Simulation summary

formula, space group, functional, volume [Å³ per atom]
cubic V6RuSi, Pm-3, r2SCAN, 13.1